Crystal; Symmetry; System; Functional; Remark; Result
Hf1 Sb1 Te1; Immm; -; Boltzmann equation in r2SCAN; -; "relative coherence contribution to the lattice thermal conductivity at 300 K (BTE, r2SCAN) 1.08 %; mean relative phonon linewidth at 300 K (r2SCAN) 0.4 %"
strontium scandate; Cmcm; -; r2SCAN; -; static εr 20.7
Fe1 Ga2 Zr6(11-20); P-62m; -; r2SCAN; -; specific surface energy 1.65 J/m^2
Be1 Ca1 Rh1; P4/nmm; -; vdW-DF3-opt2; -; "volumetric mass density 4.60 g/cm3; energy relative to the most stable decomposition products 23 meV/atom; D(EF) 0.33 per eV per atom"
Al1 Sr2 Zn1; Amm2; -; r2SCAN; -; "width of the spectral range with hyperbolic behavior 0.33 eV; chroma C* 12; CIE 1976 lightness (L*) 72; CIELAB a* 10; b* (yellowness/blueness) -7; plasma energy (minimum over polarisation directions) 2.17 eV"
Hf1 Mg2 O4; C2/m; -; r2SCAN; -; lattice contribution to the thermal conductivity at 300 K, maximized over direction (Boltzmann equation, r2SCAN functional) 17.30 W/m·K
Be1 Br3 Cs1(11-23); R3m; -; r2SCAN+rVV10; -; specific surface energy 0.19 J/m^2
C1 Sb1 Sc2(0001); P6_3/mmc; -; r2SCAN; -; specific surface energy 1.55 J/m^2
Mg1 S3 Sc2; P-3m1; -; r2SCAN; -; "relative spread of the superconducting gap over the Fermi surface (r2SCAN, with any SOC correction) 99 %; r2SCAN London penetration depth λL in the clean limit, including any SOC correction 77 nm; intrinsic coherence length ξ0 (r²SCAN, SOC-corrected where applicable) 137 nm; r2SCAN λ⟨ω²⟩ with spin-orbit correction where applied 268 meV²; α²F-weighted log-average phonon energy from r2SCAN, including any correction for SOC 18.1 meV; Bc(0 K) 24 mT"
Ba2AgScO4; P4/mmm; -; HSE06, on the structure from r2SCAN, of the electrons alone, at long wavelengths; -; "optical birefringence from the HSE06 hybrid functional 0.052; HSE06 refractive index 2.029"
Cu2 Ge1 Mg1 Te4; I-42m; temperature: 300, bands: hse06, doping: 19; Boltzmann transport with scattering in proportion to the density of states (r2SCAN's bands fitted to HSE06's, with spin-orbit coupling); -; "Seebeck coefficient at 300 K and an electron concentration of 10¹⁹ cm⁻³ (scattering rate proportional to the DOS) -182 μV K⁻¹; thermopower at 300 K for 10¹⁹ cm⁻³ hole doping with a scattering rate proportional to the density of states 199 μV K⁻¹"
Ba2 S3 Zn1; Pnma; -; r2SCAN+rVV10; -; lattice contribution to the thermal conductivity at 300 K, maximized over direction (Boltzmann equation, r2SCAN functional) 2.57 W/m·K
I2 Pd1 Te1; P-1; -; HSE06, with r2SCAN's spin-orbit correction; -; computed photodiode Eg 0.50 eV
Cs1 Gd1 Hg1 Te3; Cmcm; temperature: 300, mass of: Cs, mass: 39.0; Boltzmann equation in r2SCAN+U, with Cs's mass set to 39; -; "mean relative phonon linewidth at 300 K (BTE, r2SCAN+U, one element's mass changed) 4.10 %; κC/(κP + κC) at T = 300 K (phonon BTE, r2SCAN+U, mass substitution on one element) 14.00 %; relative contribution of four-phonon processes to the scattering of heat-carrying modes at 300 K, from the r²SCAN+U Boltzmann transport equation with the atomic mass of one element modified 14.0 %; phonon mean free path at 50% cumulative lattice thermal conductivity at 300 K (BTE, r2SCAN+U, one element's mass changed) 10.7 nm"
LaPt; Cmcm; -; r2SCAN; -; bulk modulus K 90 GPa
As2 Co1 La1 Ni1(103); I-4m2; -; r2SCAN; -; specific surface energy 0.80 J/m^2
Cu2CdGeTeS3; Cm; -; Boltzmann equation in r2SCAN+rVV10; -; "relative coherence contribution to the lattice thermal conductivity at 300 K (BTE, r2SCAN) 2.47 %; r2SCAN Boltzmann-transport lattice thermal conductivity anisotropy (highest/lowest direction) at 300 K 1.24; κ_lat along the lowest-conductivity axis (T = 300 K, BTE, r²SCAN) 3.17 W/m·K; average frequency-normalised phonon linewidth at 300 K (Boltzmann transport, r2SCAN) 2.41 %; directionally averaged lattice thermal conductivity κL at 300 K from the r2SCAN phonon BTE 3.59 W/m·K"
hcp praseodymium; P6_3/mmc; -; Meep, on r2SCAN; -; "dense-line contrast of the mask 95.2 %; mask-induced best-focus difference between two pitches 17.7 nm"
GdCrO3; Pnma; (121) surface; r2SCAN; -; specific surface energy 1.64 J/m^2
Hf3 Sn1; I4/mmm; -; derived from Eliashberg theory (on r2SCAN's linear response, with PBEsol's spin-orbit correction); -; depairing current density Jd of the defect-free crystal 0.82 MA/cm²
Ti3AlC; Pm-3m; -; r2SCAN; -; volume per atom 14.5 A^3/atom
Zr3Tc2Pd; P-3m1; -; r2SCAN; -; net magnetic moment μ 0.00 μB/atom
Bi1 Li5 S4; Immm; -; HSE06; with spin-orbit coupling; energy relative to the most stable decomposition products 52 meV/atom
Mg1 Sb4 Te7; P-3m1; -; AMSET without the carriers' screening of phonons (r2SCAN's bands fitted to HSE06's, with spin-orbit coupling); -; "p-type carrier mobility at 900 K computed with AMSET 24 cm2/V·s; (S²σ)_max for hole doping (AMSET, T = 900 K) 6.3 μW/(cm K²); S (AMSET, p = 10¹⁹ cm⁻³, T = 900 K) 49 μV K⁻¹; ZT_max (p-type, T = 900 K, κph assumed) 0.34; hole drift mobility along the second-best axis at T = 900 K from AMSET 31 cm2/V·s; intrinsic hole–polar-phonon scattering rate at 900 K 119.7 per ps"
V4 Zn5; I4/mmm; -; r2SCAN; -; "modulus of rigidity (G) 59 GPa; elastic modulus 150 GPa"
Cu3Nb7O19; P63/m; -; HSE06; -; computed band-gap energy 1.72 eV
Ag1 In1 Te3 Zn1; Cm; -; HSE06; -; computed minimum direct band gap 1.01 eV
Bi1 O6 Ru1 Ti1; P312; temperature: 300; PBEsol; without scattering by spins; "maximum directional κ_lat at T = 300 K from the phonon BTE with PBEsol force constants 3.53 W/m·K; average κL at 300 K without isotope scattering (PBEsol, phonon BTE) 3.27 W/m·K; κL along a at 300 K (PBEsol, phonon BTE) 3.53 W/m·K; b-axis lattice thermal conductivity κ_lat at 300 K (PBEsol, phonon BTE) 3.53 W/m·K; κ_lat,c (300 K, BTE, PBEsol) 2.73 W/m·K"
bismuth oxysulfide(001); I4/mmm; -; r2SCAN; -; E_vac − E_VBM 5.83 eV
stannite Cu2CdSiTe4; -; -; r2SCAN; -; "modulus of rigidity (G) 24 GPa; elastic modulus 62 GPa"
Ca1 H1 I1 S1; P6_3mc; -; r2SCAN+rVV10; -; volume per atom 26.9 A^3/atom
BiThTe; P4/nmm; -; r2SCAN+rVV10; -; "ωp (E ∥ a) 5.22 eV; plasma frequency along the b axis 5.22 eV; c-axis plasma frequency 1.29 eV; largest plasma energy ħω_p along any direction 5.22 eV"